Simulation summary

1. Br5ClPbRbSb [P1]: revTPSS average electron effective mass 0.76 m_e
2. RbKNaSb [P63mc]: MS-PBEl (remark: doubtful: the cell isn't fully relaxed) average electron effective mass 0.15 m_e
3. Cs2NbO6Ta [Imm2]: AM05 average electron effective mass 1.01 m_e
4. BaSnSr [F-43m]: r2SCAN meta-GGA average electron effective mass 0.96 m_e
5. As5BGa4 [I-4m2]: r2SCAN meta-GGA average electron effective mass 0.12 m_e
6. CaGeMg [F-43m]: r2SCAN meta-GGA average electron effective mass 0.36 m_e
7. GeINaO6 [P312]: r2SCAN meta-GGA average electron effective mass 0.55 m_e
8. Fr2NaTl3Cl6 [Amm2]: r2SCAN meta-GGA average electron effective mass 0.57 m_e
9. Na2CdGeSeS3 [Cm]: DFT (PBEsol) average electron effective mass 0.47 m_e
10. Pb3S3SeSn [R3m]: r2SCAN meta-GGA average electron effective mass 0.15 m_e
11. Ba3O2S [P-3m1]: TASK average electron effective mass 0.49 m_e
12. Hf2S3Se5Ti2 [P1]: r2SCAN+rVV10 (remark: doubtful: the gap is so narrow that the bands may be inverted) average electron effective mass 0.62 m_e
13. AuCuSc2Te4 [I-42m]: r2SCAN+SOC average electron effective mass 0.45 m_e
14. Cd4S2SeTe [Cm]: r2SCAN meta-GGA average electron effective mass 0.12 m_e
15. AgCu2FrTe2 [C2/m]: TASK average electron effective mass 0.46 m_e
16. AlAuS2 [I-42d]: mBJ average electron effective mass 0.25 m_e